First-principles data

| compound | symmetry | case | method | calculated electronic band gap [eV] |
|---|---|---|---|---|
| CaRh₂TlPb | I4mm | under 5 GPa | DFT-HSE06 | 0.00 |
| Pd8SiGe3 | I4mm | - | DFT-PBEsol | 0.00 |